First-principles data

Calculations on the reaction NiCp2(g) → Ni(s) + 15/2 C(s) + 5/2 CH4(g) with RPBE//rev-vdW-DF2 (remark: this method missed its lab check, putting depositions too far uphill) yield a reaction energy (electronic) of -4.35 eV, a Gibbs free energy of reaction at 200 °C and 1 bar partial pressure of each gas of -5.00 eV, a Gibbs free energy of reaction at 300 °C and 1 bar partial pressure of each gas of -5.13 eV and a Gibbs free energy of reaction at 400 °C and 1 bar partial pressure of each gas of -5.24 eV.